Calculated properties

[DFT-r2SCAN] Li7Cu2N3 in R-3m: hole mass (in the ab plane) = 2.3 m_e, hole mass (along c) = 1.2 m_e
[r2SCAN+U] Co₂P₂O₇ in P1̄: Neel temperature = 8.0 K, mean field temperature = 11 K, Curie Weiss temperature = -11 K, magnon bandwidth = 2.1 meV, fastest magnon speed = 1.1 km/s, slowest magnon speed = 0.43 km/s
[r2SCAN+rVV10] Y₆Si₂SbTe₃ in C2/m: states at the Fermi level = 0.20 per eV per atom
[r2SCAN+rVV10] MgHg₂Te₃ (magnesium mercury telluride) in Cc: elastic constant (C46) = -5.5 GPa